DFT results

With r2SCAN ΔSCF on r2SCAN+rVV10 geometries, we obtain for a C atom (in CO; bonded to O, and to O of the surface) of reacted dicobalt hexacarbonyl tert-butylacetylene (split into C10H10Co2O4 (on Ir), CO (on Ir and O) and CO2 (with O from the slab, with no bond to the surface)) on p(2×2)-O/Ir(111) (0.25 ML, fcc hollow) (coverage = 0.98/nm2) (remark: its lab check passed, but had no case like this; other products may be lower) a binding energy of the C 1s photoemission line (zero at the Fermi level, calibrated using one measured line) of 289.01 eV.

With a collision-limit estimate on PBE0-D3(BJ), we obtain for the gas-phase reaction NbCl4(OH) → NbCl4 + OH (remark: not checked against measurements) a log₁₀ of the upper-bound high-pressure-limit rate coefficient in s⁻¹ at 200 °C of -19.0, a log₁₀ of the upper-bound high-pressure-limit rate coefficient in s⁻¹ at 300 °C of -12.6 and a log₁₀ of the upper-bound high-pressure-limit rate coefficient in s⁻¹ at 400 °C of -8.1.

Calculations on gaseous CoBr(CO) (name: bromo(carbonyl)cobalt) with ωB97M-V//ωB97X-D3(BJ) (remark: not checked against measurements; unsure, as CCSD(T) disagrees; spin-contaminated) yield an EA_ad of 1.67 eV.

With PBEsol (partly with r2SCAN force constants) + T-matrix and Boltzmann transport, we obtain for F on N's site in wurtzite InN (space group P63mc) (charge +2, no free-carrier scattering, 1e20 defects/cm³) (remark: the same calculation in r2SCAN missed its lab check on dopants that give free carriers; the defect's scattering is probably a little low; the host's gap nearly or wholly closes in this functional) a mean phonon-defect scattering rate τ⁻¹ at a frequency of 0.5 THz of 0.016 ns⁻¹, a mean phonon-defect scattering rate τ⁻¹ at a frequency of 1 THz of 0.34 ns⁻¹, a mean phonon-defect scattering rate τ⁻¹ at a frequency of 1.5 THz of 3.0 ns⁻¹, a mean phonon-defect scattering rate τ⁻¹ at a frequency of 2 THz of 33 ns⁻¹, a mean phonon-defect scattering rate τ⁻¹ at a frequency of 3 THz of 54 ns⁻¹ and a mean phonon-defect scattering rate τ⁻¹ at a frequency of 4 THz of 41 ns⁻¹.

Calculations on H at the (20$\bar{2}$1)[1$\bar{2}$10] symmetric tilt grain boundary of hcp Ru (solute at its minimum-energy site, area per solute 0.72 nm²) with DFT (r2SCAN) yield a smallest H-Ru spacing around the H solute of 1.90 Å, a Bader charge of the hydrogen solute of -0.21 e and a Voronoi volume of the H solute of 8.7 Å3.

With RPBE//r2SCAN+rVV10, we obtain for the etch step (*Ge)3GeCl + H2O(g) → (*Ge)3Ge(OH) + HCl(g) (H2O replacing Cl) on Ge(111) surface with each topmost Ge atom bonded to one Cl atom (1.25 nm² surface cell) (remark: r2SCAN+rVV10 missed its lab check on barriers) an E$_{act}$ (adsorbed reactants → TS) of 1.36 eV, a transition-state energy relative to the separated reactants of 1.41 eV, an E$_a$,rev (from adsorbed products) of 1.04 eV and a max(E$_{later}$ − E$_{earlier}$) over all pairs of states on the reaction pathway, desorption included of 1.41 eV.

Calculations on adsorbed SiCl$_2$I$_2$ on the Mo–Si-terminated t-MoSi$_2$(110) surface (t = tetragonal) with detailed balance with unit sticking on r2SCAN+rVV10//rev-vdW-DF2 (remark: the same calculation in rev-vdW-DF2 missed its lab check on binding energies) yield a log10 of the thermal desorption rate constant k$_{des}$ in s⁻¹ at 200 °C of -10.0, a log10 of the thermal desorption rate constant k$_{des}$ in s⁻¹ at 300 °C of -5.3 and a log10 of the thermal desorption rate constant k$_{des}$ in s⁻¹ at 400 °C of -2.0.

Calculations on yttrium at an interstitial site (Y$_{i}$) in c-silicon (charge +1, spin 1, about C3v symmetry, nucleus: Si with 4 Si at 2.31 to 2.35 Å, 4.87 Å from the atom with the most spin, mean of 3 alike) with hybrid DFT (HSE06) (remark: the ground state is unsure; the isotropic part lacks core polarization) yield a ²⁹Si principal hyperfine coupling constant (smallest in magnitude) of -7.88 MHz, a ²⁹Si A-tensor principal component of second-largest magnitude of -8.29 MHz and a largest-magnitude principal value of the ²⁹Si hyperfine tensor of -8.45 MHz.

With PBEsol on r2SCAN+rVV10 geometries, we obtain for (La_Hf, V_O) defect pair at the 180° domain wall parallel to (010) in the polar orthorhombic Pca2₁ phase of Hf$_{0.5}$Zr$_{0.5}$O$_2$ (for a complex in the +1 charge state at (0, 0, 0) and (-0.25, -0.25, -0.25) of the nonpolar parent cell, one per 53 Å² of wall, 3-fold oxygen site, cation layers alternating along c, tetragonal distortion inverted, polar layers in registry, Pbca-like wall advancing as O moves through the cation plane) (remark: not checked against measurements; uncorrected for its images' field, which can attract the wall) a ΔE‡ of the domain-wall step through the defect, easier direction of 0.612 eV, a barrier to the wall stepping through the defect in the less favorable direction of 1.714 eV, an overall energy barrier for the domain wall to pass the defect, easier direction of 0.830 eV and an E$_a$ for domain-wall motion past the defect (overall, hard direction) of 1.924 eV.

Calculations on palladium at an interstitial site (Pd$_{i}$) in B-tantalum pentoxide with hybrid DFT (HSE06) (remark: a lower state may be missing; this method missed its lab check on levels) yield an E$_{ZPL}$ (hole capture, initial charge +1) of 2.65 eV, a relaxation energy E$_{rel}$ (hole capture, initial charge +1) of 1.42 eV, an average vibrational quantum for hole capture by a center of charge +1 of 50 meV, a lower limit of the Huang-Rhys parameter for hole capture at q = +1 of 28.2, a classical energy barrier for hole capture by multiphonon emission at charge +1 of 0.27 eV and a peak emission energy E$_{em}$ for hole capture at charge +1 (if radiative) of 1.23 eV.

Calculations on the reaction C4H11N* → C4H8 + H2N* + H* at a full inhibitor layer of butylamine (bound by BuNH2 → C4H11N*; 1.7 per nm²) on amorphous Si3N4 with 4.3 NH2 and 4.3 NH per nm² (1.16 nm² cell) with transition-state theory on ωB97M-V//r2SCAN+rVV10 (remark: r2SCAN+rVV10 missed its lab check on layers' densities and losses; its edge-sharing tetrahedra may be unusually reactive; one patch of a glass that a learned potential made; other bonds change too; the initial surface has a lower form; the slab has a lower form) yield an Arrhenius activation energy of the forward reaction at 250 °C of 1.23 eV and a log10 of the forward rate coefficient in s⁻¹ at 250 °C of 1.0.

Calculations on bcc Mo(110) surface with one Al adatom per surface cell (A = 112 Å² per surface cell) with DFT (r2SCAN) (remark: not checked against measurements) yield a k∥-conserving fraction of electron reflection of 0.72 and a share of reflected electrons that change band of 0.23.

Calculations on one N2 molecule in hydrogenated amorphous silicon, with 10% H (modelled as H12Si108) (at one cell's lowest site, centred 2.22 Å from the nearest atom of the undisturbed glass, closest contact N to H 2.42 Å) with rev-vdW-DF2 on r2SCAN+rVV10 geometries (remark: not checked against measurements; a learned potential made the glass; for the intact gas, which may also react with the glass) yield an incorporation energy E$_{inc}$ (free-gas reference, negative means bound) of 0.17 eV.

With hybrid DFT (HSE06), we obtain for V_O–N complex near the a-Al$_2$O$_3$/a-InGaZnO$_4$ interface (at a depth of 2.4 Å in amorphous InGaZnO$_4$ from interface 1) (remark: one site in one model; not checked against measurements) a N binding energy at fixed charge state q = 0 (free-atom reference, positive = bound) of 4.08 eV.

Calculations on gaseous SiF2(OiPr) (name: difluoro(isopropoxo)silicon) with ωB97M-V//ωB97X-D3(BJ) yield a Si-centred 3s character of the orbital holding the additional electron in the structurally relaxed anion of 40 %, a Si-centred 3p character of the orbital holding the additional electron in the structurally relaxed anion of 36 %, a F-centred 2p character of the orbital holding the additional electron in the structurally relaxed anion of 13 % and a r.m.s. radius of the attached electron's orbital in the geometry-optimised anion of 1.7 Å.

With scalar-relativistic LDA, we obtain for an isolated system of one neutral zirconium atom and one neutral ruthenium atom (most stable electronic state found, E = 0 for the dissociated atoms) (remark: not checked against measurements) a potential energy of interaction with the atoms 1.3 Å apart of 29.85 eV, a potential energy of interaction with the atoms 1.4 Å apart of 13.28 eV, a potential energy of interaction with the atoms 1.5 Å apart of 3.180 eV, a potential energy of interaction with the atoms 1.6 Å apart of -2.802 eV, a potential energy of interaction with the atoms 1.8 Å apart of -7.895 eV and a potential energy of interaction with the atoms 2 Å apart of -8.690 eV.

Calculations on perovskite CaTiO3 with 1 Zr for Ti in 8 formula units (stress-free, space group P1, pseudocubic axes a ≤ b ≤ c, single domain at 0 K and fixed strain) with r2SCAN+rVV10 with PBEsol's Born charges and ε∞ (remark: this method missed its lab check; the cell is polar, so this may be a frozen ferroelectric's response; r2SCAN+rVV10 overestimates undoped CaTiO3's permittivity) yield a mean static dielectric constant ε$_0$ of 138, a static dielectric constant ε$_0$ in the a direction of 156, a static permittivity ε$_b$ of 139 and a static permittivity parallel to the c axis of 119.

With LAK on r2SCAN geometries, we obtain for an In atom (bonded to 5 O; to 6 O without the defect; 2.49 Å from the defect) at an O vacancy (charge +2; the missing O was bonded to 4 In; nearest metals In at 2.3 Å, In at 2.3 Å, In at 2.5 Å, In at 3.0 Å and In at 3.2 Å) in amorphous InGaO_x (In/Ga = 3/1) (remark: such values missed their lab check, which had only other elements; a learned potential made the glass; includes a lasting rearrangement of the glass) a ¹¹⁵In NMR quadrupolar coupling parameter C_Q of 132 MHz.

With RPBE ΔSCF on r2SCAN+rVV10 geometries, we obtain for a C atom (in CH3; bonded to 3 H, and to 3 W of the surface) of reacted AlMe2(OiPr) (split into C4H10AlO (on W) and CH3 (on W)) on clean W(110) (coverage = 0.88/nm2) (remark: not checked against measurements; other products may be lower) a ΔE$_B$(C 1s) relative to C bonded to 3 H and Al in AlMe2(OiPr)(g), after adding the adsorbate-free surface's work function Φ of -0.38 eV.

Calculations on an O atom (bonded to 1 In and 3 Zn; 3.72 Å from the defect) at interstitial H (charge -1; as a hydroxyl; nearest metals Zn at 2.3 Å, Zn at 2.5 Å, Ga at 2.6 Å, Zn at 2.6 Å and Ga at 2.7 Å) in a-InGaZnO$_4$ with DFT (r2SCAN) (remark: such values missed their lab check; a learned potential made the glass; metals trap two of the electrons, and in HSE06 such forms are almost never as stable as charge +1; the sign means little, as η is near 1) yield an oxygen-17 quadrupolar coupling C_Q of -3.30 MHz and a quadrupolar asymmetry of 0.90.

With r2SCAN+rVV10, we obtain for a surface Si atom (bonded to 4 Ni and Si, and to P of the adsorbate; 0.1 Å above the adsorbate-free surface's top heavy atom; one of 2 alike) beside reacted PH3 (split into PH2 (on Si) and H (on Si)) on bare, unpassivated NiSi(010) (space group No. 62, Pnma setting, b shortest) (coverage = 0.89/nm2) (remark: the thin slab distorts; the surface is metastable, as it has a lower form; other products may be lower) a shortest Si–Ni bond length of 2.26 Å, a maximum bond distance r$_{max}$(Si–Ni) of 2.45 Å, a bond distance R(Si–Si) of 2.45 Å and a Si(surface)-P(adsorbate) bond distance of 2.34 Å.

Calculations on an isolated system of one neutral beryllium atom and one neutral manganese atom (lowest state identified, atoms colliding head-on, vs. initial relative kinetic energy) with scalar-relativistic MP2 (remark: not checked against measurements) yield a distance of closest approach at 1 eV of 2.194 Å, a distance of closest approach at 10 eV of 1.170 Å, a distance of closest approach at 30 eV of 0.892 Å, a distance of closest approach at 100 eV of 0.663 Å, a distance of closest approach at 300 eV of 0.4622 Å and a distance of closest approach at 1000 eV of 0.2876 Å.

Calculations on the gas-phase dissociation GaCl2(Me-amd) → GaCl2 + Me-amd (Me-amd: N,N'-dimethylacetamidinato) with B2GP-PLYP-D3(BJ)//ωB97X-D3(BJ) (remark: not checked against measurements) yield a BDE at 0 K of 4.34 eV.

Calculations on the cleavage of the Si–H bond in the SiH$_2$(SiH$_3$)–H cluster model of silicon by F⁻ in aqueous solution (with 3 extra explicit water molecules and 1 M etchant, via an associative route) with PBE0-D3(BJ)/SMD//B3LYP-D4 (remark: this method missed its lab check) yield a Gibbs energy change ΔG for forming the prereaction complex from the separated reactants at 25 °C of 32.1 kJ/mol, a free energy of the Si–F bond-forming transition state TS1 relative to the isolated reactants at 25 °C of 65.0 kJ/mol, a G(adduct intermediate) − G(separated reactants) at 25 °C of 59.1 kJ/mol, a ΔG(separated reactants → TS2) for Si–H bond cleavage with transfer of H at 25 °C of 106.6 kJ/mol and a Gibbs free energy of the product complex relative to the separated reactants at 25 °C of -1.9 kJ/mol.